First-principles data

## BaPt$_{3}$Cu$_{2}$ (space group P6/mmm, No. 191)
AM05 results
density of states within about 0.2 eV of the Fermi level: 0.498 states/eV per atom

## TiPdAu (space group I4mm, No. 107), ε$_{biax}$ = -1.5% in the (110) plane
GGA-PBEsol results
density of states within about 0.2 eV of the Fermi level: 0.501 states/eV per atom
mean Fermi velocity: 3.728 10⁵ m/s
energy relative to the unstrained cell: 9.127 meV/atom
mean in-plane stress, positive in tension: -6.527 GPa

## Pb2Si3C3 (space group Pm)
rVV10 results
density of states within about 0.2 eV of the Fermi level: 0.290 states/eV per atom

## Sr2CuZn (space group R3m), +1.2% uniaxial strain along [11-20]
vdW-DF3-opt2 results
density of states within about 0.2 eV of the Fermi level: 0.664 states/eV per atom
mean Fermi velocity: 5.043 10⁵ m/s

## HfPtCu4 (space group F-43m)
GGA-PBEsol results
density of states within about 0.2 eV of the Fermi level: 0.430 states/eV per atom
shear modulus (Hill average): 74.91 GPa
Young's modulus (Hill average): 199.3 GPa
elastic constant C11: 299.5 GPa
elastic constant C12: 143.5 GPa
elastic constant C44: 72.91 GPa

## WC-type ruthenium monoboride, +3.6% (11$\bar{2}$0) biaxial strain, out-of-plane dimension fixed
HSE results
density of states within about 0.2 eV of the Fermi level: 0.219 states/eV per atom
mean Fermi velocity: 8.150 10⁵ m/s
energy relative to the unstrained cell: 63.87 meV/atom
mean in-plane stress, positive in tension: 26.56 GPa

## PdAu$_{4}$Sn (space group C2/m, No. 12), +2.25% (010) biaxial strain, out-of-plane dimension fixed
DFT-LDA results
density of states within about 0.2 eV of the Fermi level: 0.359 states/eV per atom

## Nb2Co (space group I4/mmm)
N12 results
density of states within about 0.2 eV of the Fermi level: 0.993 states/eV per atom
mean Fermi velocity: 2.884 10⁵ m/s
spin polarisation near the Fermi level: -11.29 %
largest spin moment on one atom: 0.430 μB

## CaPdN (space group P4/mmm, No. 123)
HSE results
density of states within about 0.2 eV of the Fermi level: 0.431 states/eV per atom
mean Fermi velocity: 5.959 10⁵ m/s

## TaNi$_{5}$ (space group F$\bar{4}$3m, No. 216)
WC results
density of states within about 0.2 eV of the Fermi level: 0.737 states/eV per atom

## indium(I) selenide (space group R$\bar{3}$m, No. 166), using the In$_{2}$S cell parameters
HSE results
density of states within about 0.2 eV of the Fermi level: 0.265 states/eV per atom

## vanadium tetraphosphide (space group C2/c, No. 15)
rMS-RPBEl results
density of states within about 0.2 eV of the Fermi level: 0.436 states/eV per atom

## Hf$_{4}$InGeN$_{2}$ (space group P$\bar{6}$m2, No. 187)
HSE results
density of states within about 0.2 eV of the Fermi level: 0.306 states/eV per atom

## TaPt$_{2}$Cu (space group Pmmm, No. 47)
SCAN results
density of states within about 0.2 eV of the Fermi level: 0.419 states/eV per atom
mean Fermi velocity: 6.531 10⁵ m/s

## Mo$_{3}$S$_{4}$Se$_{2}$ (space group Cm, No. 8)
r²SCAN results
density of states within about 0.2 eV of the Fermi level: 0.391 states/eV per atom

## CrVCoSi (space group F$\bar{4}$3m, No. 216)
WC results
density of states within about 0.2 eV of the Fermi level: 0.370 states/eV per atom
mean Fermi velocity: 1.524 10⁵ m/s

## Ti$_{2}$ZnAl (space group P4/mmm, No. 123)
r2SCAN+SOC results
density of states within about 0.2 eV of the Fermi level: 0.882 states/eV per atom
mean Fermi velocity: 3.021 10⁵ m/s

## NiPtAl$_{2}$ (space group P4/mmm, No. 123)
GAM results
density of states within about 0.2 eV of the Fermi level: 0.403 states/eV per atom
mean Fermi velocity: 6.959 10⁵ m/s

## ZrCo$_{2}$Si$_{2}$ (space group I4/mmm, No. 139)
OFR2 results
density of states within about 0.2 eV of the Fermi level: 0.489 states/eV per atom

## Heusler MnIr$_{2}$Ga
PBEsol+SOC results
density of states within about 0.2 eV of the Fermi level: 0.609 states/eV per atom
largest spin moment on one atom: 3.311 μB
largest orbital moment on one atom, in size: 0.096 μB

## VWRhAu (space group Pmmm, No. 47)
HSE results
density of states within about 0.2 eV of the Fermi level: 0.496 states/eV per atom
mean Fermi velocity: 5.044 10⁵ m/s
shear modulus (Hill average): 131.4 GPa
Young's modulus (Hill average): 338.7 GPa
Poisson's ratio (Hill average): 0.289
longitudinal speed of sound in a polycrystal: 5.389 km/s

## HgSnSe (space group Cmme, No. 67)
DFT-LDA results
density of states within about 0.2 eV of the Fermi level: 0.123 states/eV per atom

## CsRbZn$_{2}$Bi$_{2}$ (space group P4mm, No. 99)
r2SCAN+SOC results
density of states within about 0.2 eV of the Fermi level: 0.129 states/eV per atom

## PtNi$_{2}$Si$_{4}$ (space group R$\bar{3}$m, No. 166)
HSEsol results
density of states within about 0.2 eV of the Fermi level: 0.207 states/eV per atom
shear modulus (Hill average): 74.84 GPa
Young's modulus (Hill average): 199.1 GPa
elastic constant C11: 277.9 GPa
elastic constant C12: 193.6 GPa
elastic constant C13: 98.15 GPa